DFT results

crystal & space group & case & functional & remark & result \\
\hline
SrGaAl2Si(11-20) surface & P-3m1, #164 & 8.4 Å film & DFT (PBE) & - & electronic DOS in a window of about ±0.2 eV centered on the Fermi energy 0.389 states/eV per atom \\
TaSeTe & R3m, #160 & two-dimensional crystal, 3 layers & PBE+D3(BJ) & - & electronic DOS in a window of about ±0.2 eV centered on the Fermi energy 0.866 states/eV per atom \\
TiNbO4 & - & (100) slab, about 13 Å thick ({110} on the underlying tetragonal axes), with Se for the outermost O & DFT (PBEsol) & - & electronic DOS in a window of about ±0.2 eV centered on the Fermi energy 0.497 states/eV per atom; spin polarization near the Fermi level 10.86 %; maximum local spin moment 0.109 μB \\
HfZrSe2Te2 & P2/m, #10 & two-dimensional crystal, 1 layer & PBE+D3(BJ) & doubtful & electronic DOS in a window of about ±0.2 eV centered on the Fermi energy 0.194 states/eV per atom \\
collapsed tetragonal CaFe2As2 & I4/mmm & (101) surface, 7.3 Å film & DFT (PBEsol) & doubtful & electronic DOS in a window of about ±0.2 eV centered on the Fermi energy 1.320 states/eV per atom \\
PtCdSb3 & I4mm, #107 & two-dimensional crystal, 2 layers & DFT (PBE) & - & electronic DOS in a window of about ±0.2 eV centered on the Fermi energy 0.509 states/eV per atom \\
CrB-type CaSi & Cmcm & (001) surface, 7.7 Å film & PBE+D3(BJ) & - & electronic DOS in a window of about ±0.2 eV centered on the Fermi energy 0.465 states/eV per atom \\
Li2AgSn2(0 0 1) surface & I4_1/amd, #141 & 9.9 Å film & WC & - & electronic DOS in a window of about ±0.2 eV centered on the Fermi energy 0.531 states/eV per atom \\